DFT results

r2SCAN+U predicts that RuV2O5 (Cc) has a V/N of 10 Å³ per atom.